Computed values

1. NbWSe4, ultrathin sheet, in the unit cell of NbWS4: PBEsol E_vac − EF 5.42 eV